crystal & space group & case & method & work function [eV] \\
\hline
BaPdIn & P-62m & (10-10) surface, 20.1 Å film & optB88-vdW & 1.34 \\